Simulation summary

When AlAu [R-3m] is calculated with DFT (LDA) (remark: doubtful), the avg. Fermi velocity v$_{F}$ is 10.53 10⁵ m/s.